Q: What does transition-state theory on r2SCAN+rVV10 with PBEsol's prefactor give for an isolated W adatom on Mo(110) with 25% Co in the top layer (remark: not checked against measurements; the added element's arrangement is assumed)?
A: The jump rate per path along the easiest diffusion direction at 25 °C is 7.5e-06 s⁻¹, the jump rate per path along the easiest diffusion direction at 100 °C is 0.025 s⁻¹, the jump rate per path along the easiest diffusion direction at 250 °C is 250 s⁻¹ and the jump rate per path along the easiest diffusion direction at 400 °C is 43000 s⁻¹.

Q: What does harmonic transition-state theory on rev-vdW-DF2 give for CH3NC(ads) → CH2NC(ads) + H(ads) on Si-terminated Mo5Si3(110) (remark: this method missed its lab check on barriers)?
A: The log₁₀ of the forward rate constant k_f (s⁻¹) at 200 °C is 4.9, the log₁₀ of the forward rate constant k_f (s⁻¹) at 300 °C is 6.2, the log₁₀ of the forward rate constant k_f (s⁻¹) at 400 °C is 7.1 and the log10 k_b (s⁻¹ per site, unit coverages) at 300 °C is 5.5.

Q: What does r2SCAN+rVV10 give for initially bare AlN(10-10), after replacing 4.3 N per nm² by 3 F each (0.93 nm² cell) (remark: a rebuilt layer, which a real surface needn't reach; from a provisional projection)?
A: The ⟨ICOHP⟩ of F–Al bonds, added F bound to 2 Al is -5.04 eV and the avg. F-Al bond order from ICOBI, added F on 2 Al is 0.38.

Task: estimate the r2SCAN+rVV10 result for a surface Hf atom (bonded to 6 O; 0.9 Å below the adsorbate-free surface's top heavy atom) beside reacted SiMe3Cl (split into C3H9Si (on O) and Cl (on Hf)) on clean (001) face of HfO2 in the monoclinic phase (areal coverage of 0.95 per square nanometer) (remark: the surface is metastable, as it has a lower form; other products may be lower).
Answer: shortest Hf–O bond length 2.04 Å and length of the longest hafnium–oxygen bond 2.26 Å

Task: estimate the ωB97X-D3(BJ) result for gaseous BCl(NH3)⁺ (doublet, cation of: amminechloroboron).
Answer: Hirshfeld partial charge on boron 0.26 e, Hirshfeld partial charge on chlorine 0.12 e, Hirshfeld charge on the NH3 ligand 0.62 e, Hirshfeld N_α − N_β for the B atom 0.77, Hirshfeld N_α − N_β for the Cl atom 0.11 and sum of Hirshfeld atomic spin populations over the NH3 ligand 0.12

Task: estimate the DFT-r2SCAN result for an In atom (bonded to 6 O; to 5 O without the defect; 2.58 Å from the defect) at interstitial H (charge +1; as a hydroxyl; nearest metals In at 2.5 Å, In at 2.6 Å, In at 2.6 Å, In at 2.9 Å and In at 3.1 Å) in amorphous mixed oxide of indium, gallium and zinc in the atomic proportions 10:1:1 (remark: not checked against measurements; a learned potential made the glass; without the cell's charged background, about 0.2 eV higher per unit of positive charge; with the core hole its sign may differ).
Answer: initial-state indium 1s core-electron binding energy minus its mean value in the film without defects 0.37 eV and defect-induced initial-state shift in the In 1s binding energy of the same atom 0.00 eV

Q: What does PBE0-D3(BJ)//ωB97X-D3(BJ) give for the gas-phase dissociative ionization e⁻ + GaBr3(OMe2) → GaBr3 + Me2O⁺ + 2 e⁻ (remark: not checked against measurements)?
A: The thermochemical threshold E_th(0 K) is 10.50 eV.

Task: estimate the ωB97X-D3(BJ) result for gaseous N(OH)⁺ (doublet, cation of: hydroxonitrogen).
Answer: N–O separation 1.169 Å

Task: estimate the r2SCAN+rVV10 result for TiO2 in the rutile structure with Ta on 2 of the Ti sites and N on 2 of the O sites in 8 formula units (relaxed to zero stress, lowest-energy configuration sampled, SG P1) (remark: not checked against measurements).
Answer: O contribution to the valence band maximum 0.61, N contribution to the valence band maximum 0.28, Ti contribution to the valence band maximum 0.10, fraction of Ti character at the bottom of the conduction band 0.87 and fraction of Ta character at the bottom of the conduction band 0.09

Q: What does a collision-limit estimate on CCSD(T)//PBE0-D3(BJ) give for the gas-phase reaction SiMe(NMe2)3 → Si(NMe2)3 + Me (remark: not checked against measurements)?
A: The upper bound on log10(k∞/s⁻¹) at 200 °C is -23.2, the upper bound on log10(k∞/s⁻¹) at 300 °C is -15.8 and the upper bound on log10(k∞/s⁻¹) at 400 °C is -10.6.

Task: estimate the PBE0-D3(BJ)//ωB97X-D3(BJ) result for gaseous RhF(OH) (name: fluoro(hydroxo)rhodium) (remark: the doublet is spin-contaminated, so the true gap may differ much).
Answer: electronic energy of the doublet relative to the quartet 0.33 eV

Q: What does rev-vdW-DF2//r2SCAN+rVV10 give for the reaction [C2H5O]* + Hf(NMe2)4 → NMe2* + [C2H5O]Hf(NMe2)3 (Hf(NMe2)4 = tetrakis(dimethylamido)hafnium) at a full inhibitor layer of ethanol (bound by EtOH + OH* → C2H5O* + H2O; 4.1 per nm²), less one molecule per cell, on amorphous TiO2 with 4.1 OH per nm² (1.46 nm² cell) (remark: not checked against measurements; in the adsorbed product the ligand only bridges to the surface; one patch of a glass that a learned potential made)?
A: The reaction energy with the products still adsorbed, referenced to the separated reactants is -1.21 eV.

Task: estimate the r2SCAN+rVV10 result for GeCl4 adsorbed on methylated a-SiO2 (SiOCH model) with 2.8 Si-CH3 and 1.4 OH per nm² (cell footprint 1.45 nm²) (remark: one patch of a glass that a learned potential made; the slab may have a lower form).
Answer: shortest Cl–H distance between the molecule and the surface (Cl in the molecule, H in the surface) 2.61 Å and net Bader charge of the adsorbed molecule 0.02 e

Task: estimate the r2SCAN+rVV10//rev-vdW-DF2 result for the reaction IrF* → Ir* + F* on Ir(111) precovered with 3.9 C per nm² (1.03 nm² cell) (remark: this method puts whole depositions too far uphill; the search may have missed a lower arrangement of the layer).
Answer: reaction energy for separately adsorbed reactants and products 1.38 eV

Q: What does DFT-HSE06 give for substitutional Co in Si (charge 0, spin 1/2, about C3v symmetry, nucleus: Si with 4 Si at 2.35 to 2.38 Å, 3.81 Å from the atom with the most spin, mean of 6 alike) (remark: not fully relaxed; may be spin-contaminated; the isotropic part lacks core polarization)?
A: The ²⁹Si isotropic hyperfine coupling constant is 1.37 MHz and the b(²⁹Si) (A∥ = a + 2b) is 2.81 MHz.

Q: What does scalar-relativistic LDA give for the Ru–Cd pair (neutral atoms, isolated) (lowest electronic state found, unrestricted calculation) (remark: unlike r2SCAN's)?
A: The net number of unpaired electrons at 0.8 Å is 0.00, the net number of unpaired electrons at 1.6 Å is 0.00, the net number of unpaired electrons at 2.2 Å is 2 and the net number of unpaired electrons at 2.4 Å is 2.

Q: What does DFT-r2SCAN give for an O atom (bonded to 3 Ga; 2.50 Å from the defect) at an O vacancy holding one H (charge -1; as H on metal; the missing O was bonded to 1 In and 2 Ga; nearest metals Ga at 1.7 Å, In at 1.8 Å, Ga at 2.3 Å, Ga at 3.2 Å and Ga at 3.3 Å) in amorphous mixed oxide of indium, gallium and zinc in the atomic proportions 1:4:1 (remark: such values missed their lab check; a learned potential made the glass; metals trap two of the electrons, and in HSE06 such forms are almost never as stable as charge +1)?
A: The ¹⁷O quadrupole coupling C_Q (eQV_zz/h) is 5.85 MHz and the η_Q is 0.84.

Q: What does r2SCAN+rVV10 on rescaled rev-vdW-DF2 geometries give for outward diffusion of N at the Rh(111) surface (the most weakly bound atom of an adsorbed layer of 5.3 N atoms/nm² (3 per cell), with the others left on the surface, from its most stable site 2.15 to 4.3 Å deep to that up to 2.15 Å deep) (remark: not checked against measurements; the slab may have a lower magnetic state)?
A: The effective barrier for the overall process, ZPE not included is 1.63 eV.

Q: What does ωB97M-V//PBE0-D3(BJ) give for the gas-phase reaction GeH2(OMe2) → GeH2 + Me2O (remark: not checked against measurements)?
A: The bond dissociation enthalpy (BDE) at 298 K is 68.4 kJ mol⁻¹, the Δ_rG (298 K, 1 bar) is 29 kJ mol⁻¹, the Δ_rG (500 K, 1 bar) is 1 kJ mol⁻¹ and the Δ_rG (700 K, 1 bar) is -25 kJ mol⁻¹.

Task: estimate the DFT-r2SCAN result for a Si-on-P substitution in c-BP.
Answer: number of unpaired electrons in the 0 charge state 1, number of unpaired electrons in the -1 charge state 0.0 and local magnetic moment on the Si atom in charge state 0, within its PAW sphere 0.04 μ_B

Q: What does ωB97M-V//ωB97X-D3(BJ) give for the gas-phase dissociation AlMe2(NH3)⁺ → AlMe(NH3)⁺ + CH3 (remark: not checked against measurements)?
A: The E_diss at 0 K is 3.76 eV.

Task: estimate the r2SCAN+rVV10 result for the WOCl4/RuAl(110) adsorption system with a bare substrate (non-dissociative adsorption, θ = 1.00 nm⁻²) (remark: this method missed its lab check; at best metastable, as a reacted form is lower in r2SCAN+rVV10).
Answer: adsorption energy E_ads (negative = exothermic) -3.54 eV

Task: estimate the PBEsol on r2SCAN geometries result for a vacancy of Ni in amorphous Ni60Nb40 (mean over sites) (remark: not checked against measurements; a learned potential made the glass; only 2 sites gave a value; sites were chosen for an easy hop of the host's atom).
Answer: energy of formation with respect to bulk Ni 1.88 eV

Q: What does CCSD(T)//ωB97X-D3(BJ) give for the gas-phase dissociative electron attachment e⁻ + ZnMe(OSiH3) → ZnMe + SiH3O⁻ (remark: not checked against measurements)?
A: The thermochemical threshold E_th(0 K) is 1.64 eV.

Q: What does r2SCAN-D4//ωB97X-D3(BJ) give for the gas-phase dissociative electron attachment e⁻ + MgCp(SH) → Mg(SH)⁻ + Cp (remark: not checked against measurements)?
A: The thermochemical threshold E_th(0 K) is 2.17 eV.

Task: estimate the DFT-HSE06 result for a vacancy of Ge next to interstitial F in zinc-blende SiGe [F-43m] (an ordered alloy, in its lowest form at each charge) (remark: the spin is unsure; not checked against measurements).
Answer: transition level ε(2-/-) measured from the VBM 1.04 eV, dε(-1/-2)/dP, referenced to the VBM -3 meV/GPa and pressure coefficient of the energy separation from the (-1/-2) level up to the CBM -15 meV/GPa

Q: What does LDA on PBEsol geometries give for Ti randomly substituted for Si in TiSi2 [Fddd] (9% of Si sites, equivalent to 6.2 per 100 total lattice sites)?
A: The density of states at the Fermi level is 0.53 states/(eV atom).

Task: estimate the DFT-HSE06 result for wurtzite ZnO with Ge on 4.17% of the cation sites and compensating vacancies on 4.17% of the cation sites (stress-free, one quasi-random Zn44Ge2O48 cell) (remark: this method missed its lab check).
Answer: calculated E_g (counting any defect levels) 2.29 eV

Task: estimate the ωB97X-D3(BJ) result for the gas-phase reaction MoOF4 + cyclo[CH2SiH2CH2SiH2] → MoO(CH2SiH2CH2SiH2F)F3 (second reactant: a molecular model of a carbosilane ring of two Si; surface modeled: a low-k organosilicate).
Answer: Mo–F bond distance (reacting bond, first reactant) 1.84 Å, MBO(Mo–F) for the reacting bond in the first reactant 0.90, Mo partial charge in the first reactant (Hirshfeld scheme) 1.13 e, length of the reacting Si–C bond in the second reactant 1.89 Å, Mayer bond index for the Si-C bond that reacts in the second reactant 1.03 and q(Si) (Hirshfeld, reacting atom of reactant 2) 0.34 e

Q: What does ωB97M-V/C-PCM//B3LYP-D4 give for the aqueous oxidation of the Si-Si bond of SiH(GeH3)(SiH3)-SiH3 (a cluster model of SiGe) by HO2⁻ (3 further explicit waters, etchant at 1 mol/L, multistep oxidation) (remark: this method missed its lab check; the vibrations don't confirm a saddle)?
A: The ΔG_TS1 relative to the sum of the isolated reactants (Si–O bond making, T = 25 °C) is 31.1 kJ mol⁻¹.

Q: What does PBEsol on HSE06 geometries give for an O monovacancy neighboring an Al-on-Zr substitution in ordered Hf0.5Zr0.5O2 [Pc] (polar orthorhombic phase, Hf and Zr in alternate (001) planes, charge +2, spin 1/2, on the O site with 2 Hf and 2 Zr at a mean 2.19 Å, about C1 symmetry, nucleus: Zr with 7 O at 2.04 to 2.51 Å, 2.51 Å from the atom with the most spin) (remark: the isotropic part lacks core polarization)?
A: The Zr-91 spin-dipolar hyperfine constant A_dip (A∥ = A_iso + 2A_dip) is -0.35 MHz.

Task: estimate the optB88-vdW//rev-vdW-DF2 result for SiHOC(CH3)(CHC(CH3)(O))* → SiOC(CH3)(CHC(CH3)(O))* + H* on Cu(111) (remark: not checked against measurements).
Answer: reaction energy for separately adsorbed reactants and products 0.25 eV